Simulation summary

Q: What does r2SCAN+D3(BJ)-ATM give for AlInLi2S2Se2 [C2]?
A: The average volume per atom is 22.3 Å³ per atom.

Task: estimate the hybrid DFT (HSE06) result for BaF6Mo [R-3m].
Answer: heat of formation -3.20 eV per atom

Q: What does MS-PBEl give for Sc2O2Se [P-3m1] (-3% uniaxial strain along [0001])?
A: The energy relative to the unstrained structure is 8.254 meV/atom and the σ_uniaxial (tensile > 0) is -5.753 GPa.

Q: What does DFT (r2SCAN) give for In3Ga4PAs6 [Cm]?
A: The heat of formation is -0.41 eV per atom.